Computed values

PET-OMat-S (machine-learned potential) run on tetragonal Mg₂Sc₂Li (space group I4/mmm, no. 139) finished: formation energy = 0.07 eV per atom
HSE run on orthorhombic LaBiIn₂O₆ (space group Pmn2₁, no. 31), +0.5% isotropic strain within the (010) plane finished: calculated band gap = 4.07 eV